crystal & case & method & remark & result \\
\hline
elementary step SiH$_{4}$* → SiH$_{3}$* + H* on the Co/Si-terminated CoSi(100) surface precovered by 0.6 iPr-dad nm⁻² & 1.56 nm² cell, iPr-dad: 1,4-diisopropyl-1,4-diazabutadiene & rev-vdW-DF2 & not checked against measurements; an adsorbed state may be short-lived & reaction energy (each species adsorbed separately) -0.55 eV \\
amorphous LaAlO3 & reaction Al-O + NH3 → Al-NH2 + H-O of one molecule with one Al-O bond, mean over 3 typical bonds & rev-vdW-DF2 on r2SCAN+rVV10 geometries & the same calculation in r2SCAN+rVV10 missed its lab check on reaction energies; a learned potential made the glass; the search is unsure in glasses with a metal; at some sites the attacked bond doesn't fully break; at some sites the search may have missed a lower form; at some sites it includes a lasting rearrangement of the glass & reaction energy (from the free gas and the empty glass, negative if favourable) 1.57 eV \\
HCOOH(ads) → COOH(ads) + H(ads) on Ru(0001) with 1.3 nm⁻² of preadsorbed 1,5-cyclooctadiene & 1.59 nm² cell, cod: 1,5-cyclooctadiene & r2SCAN+rVV10//rev-vdW-DF2 & not checked against measurements & reaction energy (each species adsorbed separately) -1.12 eV \\
reaction HF* + O* → OH* + F* on Al/Cu-terminated η2-CuAl(001) (axes b < c < a) & - & rev-vdW-DF2 & not checked against measurements & reaction energy (each species adsorbed separately) -1.65 eV \\
otherwise clean Ge(001)-2×1 & reaction SbH* → Sb* + H* (decomposition of an adsorbed fragment; the group's H moves to a surface Ge atom that is two bonds from its site) bridging the two atoms of one dimer (Ge and Ge), 2.56 nm² cell & r2SCAN+rVV10 & not checked against measurements & reaction energy 0.06 eV \\
splitting of surface-bound SiF$_{3}$I into surface-bound SiF$_{2}$I and one fluorine adatom on the nickel/silicon-terminated (010) face of NiSi (b the shortest axis, c the longest) & - & r2SCAN+rVV10//rev-vdW-DF2 & not checked against measurements & reaction energy (each species adsorbed separately) -1.21 eV \\
amorphous SiO2 with 1.4 free OH per nm² & etch step (*O)3Si(OH) + HF(g) + NH3(g) → (*O)2SiF(OH) + *OH + NH3(g) (HF breaking the Si-O back bond, with NH3 as the proton's relay), at the Si that starts bonded to O at 1.62, O at 1.63, O at 1.65 and O at 1.66 Å, whose 1.66 Å bond breaks, 1.45 nm² cell & r2SCAN+rVV10 & not checked against measurements; one patch of a glass that a learned potential made; one site of one small amorphous model; other bonds change too; the surface is metastable, as it has a lower form & reaction energy (from the separated reactants to the separated products) -2.09 eV; desorption energy of the gaseous product 0.80 eV \\
the reaction Hf(NH2)F* → HfF* + NH2* on Hf/N-terminated HfN(100) & - & r2SCAN+rVV10//rev-vdW-DF2 & this method puts whole depositions too far uphill & reaction energy (each species adsorbed separately) 1.36 eV \\
otherwise clean Si0.5Ge0.5(001)-2×1, strained to the lattice of Si (−2.0%) & reaction AlCl2* → AlCl* + Cl* (decomposition of an adsorbed fragment; the group's Cl moves to a surface Si atom that is two bonds from its site, and its Al atom bonds to a surface Si atom that is bonded to its site) at the two atoms of one dimer (Si-AlCl2 and Si-Cl), 2.36 nm² cell & HSE06-D3(BJ)//r2SCAN+rVV10 & not checked against measurements; one random arrangement of the alloy; the surface rearranged as it relaxed & reaction energy 0.11 eV; reaction energy (to the product, at the best site found) -0.20 eV \\
H transfer from adsorbed CH$_{3}$OH to the surface, leaving adsorbed CH$_{3}$O, on Rh(111) already bearing 1.9 MeCp ligands per square nanometer & lateral cell area: 1.57 nm² & optB88-vdW//rev-vdW-DF2 & not checked against measurements & reaction energy (each species adsorbed separately) -0.11 eV \\
Pt(111) clean surface & reaction OMe* + H* → MeOH (ligand's removal by adsorbed hydrogen; following MeOH → OMe* + H*), lateral cell area of 1.07 nm² & r2SCAN+rVV10 & not checked against measurements; its electronic state is in doubt & reaction energy (to the separated products) 0.18 eV; reaction energy (to the adsorbed products, before desorption) -0.52 eV; desorption energy of the gaseous product 0.70 eV \\
α-AlF3(01-12) at its fivefold site & ligand transfer F* + SiCl(CH3)3 → Cl* + SiF(CH3)3, which hands Cl to a top Al atom (originally bonded to 5 F), 1.92 nm² cell & HSE06-D3(BJ)//r2SCAN+rVV10 & not checked against measurements; the ligand ends on another atom & reaction energy (from the separated reactants to the separated products) -0.05 eV; desorption energy of the gaseous product 1.04 eV \\
the reaction cyclo[C(CH2CH3)(SiH3)CHCHCHCH]* → cyclo[C(CH2CH3)(SiH2)CHCHCHCH]* + H* on Co/Si-terminated CoSi2(110) & - & r2SCAN+rVV10//rev-vdW-DF2 & not checked against measurements & reaction energy (each species adsorbed separately) -0.68 eV \\
clean GaAs(110) & etch step (*As)2(*AsF)GaF → the surface without it + GaF(g) (GaF leaving; once the site has reacted with 1 F2), 1.35 nm² slab model & RPBE//r2SCAN+rVV10 & not checked against measurements & reaction energy (to the separated products) 1.34 eV; desorption energy of the gaseous product 0.37 eV \\
Al(N(CH$_{3}$)$_{2}$)(Me-amd)(ads) → Al(N(CH$_{3}$)$_{2}$)(ads) + Me-amd(ads) on RuAl(110) (Al/Ru termination) & Me-amd: N,N'-dimethylacetamidinate & r2SCAN+rVV10//rev-vdW-DF2 & this method puts whole depositions too far uphill; the slab's lower magnetic state isn't used & reaction energy (each species adsorbed separately) 0.41 eV \\
hydrogen transfer from adsorbed CH$_{3}$O to the N-terminated ε-TaN(10$\bar{1}$1) surface to form adsorbed HCHO & - & RPBE//rev-vdW-DF2 & not checked against measurements & reaction energy (each species adsorbed separately) -0.53 eV \\
amorphous hydrogenated silicon carbide (a-SiC:H) containing 42 at.% hydrogen (Si$_{40}$C$_{44}$H$_{60}$ model) & reaction Si-Si + H2S → Si-SH + H-Si of one molecule with one Si-Si bond, one scissile bond of 2.4 Å chosen for a low-energy transition state, 3 C and 1 Si around the attacked Si, 3 C and 1 Si around the leaving Si at 96°, 101° and 118° to the scissile bond & r2SCAN on r2SCAN+rVV10 geometries & the same calculation in r2SCAN+rVV10 missed its lab check on reaction energies; the glass is a bond-switching model; other bonds change too & reaction energy (from the free gas and the empty glass, negative if favourable) 0.57 eV \\
hydrogen-terminated diamond(100) (2×1), a single H on every dimer atom & etch step (*C)2(*CH)CH → the surface without it + CH2(g) (CH2 leaving, with its neighbour's H), A = 1.01 nm² per surface cell & RPBE//r2SCAN+rVV10 & not checked against measurements & reaction energy (to the separated products, at the best site found) 9.76 eV \\
unimolecular surface reaction Me-amd* → CH$_{3}$NC(CH$_{3}$)NCH$_{2}$* + H* over Co(0001) & Me-amd: N,N'-dimethylacetamidinate & r2SCAN+rVV10//rev-vdW-DF2 & not checked against measurements & reaction energy (each species adsorbed separately) 0.13 eV \\
bare Al(111) & reaction CCTBA → CO* + C11H10Co2O5* (dissociative adsorption), 1.10 nm² cell & rev-vdW-DF2//r2SCAN+rVV10 & not checked against measurements & reaction energy (from the separated reactants to the product) -0.45 eV; reaction energy (from the separated reactants to the product, at the best site found) -0.75 eV \\
bimolecular surface reaction of Zn(C$_{2}$H$_{5}$)$_{2}$ and WCl$_{6}$ adsorbates to Zn(C$_{2}$H$_{5}$)$_{2}$Cl and WCl$_{5}$ adsorbates on the (110) face of tungsten & - & RPBE//rev-vdW-DF2 & this method puts whole depositions too far uphill; a bond is so stretched that an adsorbate may be little more than its pieces & reaction energy (each species adsorbed separately) -1.98 eV \\
MoCl$_{4}$* + SiH$_{3}$* → MoCl$_{3}$* + SiH$_{3}$Cl* over the Mo/Si-terminated (110) surface of the tetragonal polymorph of MoSi$_{2}$ & - & rev-vdW-DF2 & this method puts whole depositions too far uphill & reaction energy (each species adsorbed separately) 0.50 eV \\
CHCHCHCHC(ads) → CHCHC(ads) + C$_{2}$H$_{2}$(ads) on HfSi(210) (Si termination, cell axes b < c < a) & - & rev-vdW-DF2 & not checked against measurements & reaction energy (each species adsorbed separately) 0.32 eV \\
Ti(0001) with 3.4 I per nm² on its terrace & etch step *TiI + *I → TiI2(g) (the Ti is an adatom, and takes I from the terrace), 1.19 nm² cell & rev-vdW-DF2//r2SCAN+rVV10 & not checked against measurements; its electronic state is in doubt; r2SCAN+rVV10's magnetism here may be an artefact & reaction energy (to the adsorbed product in its lowest form found) -0.22 eV \\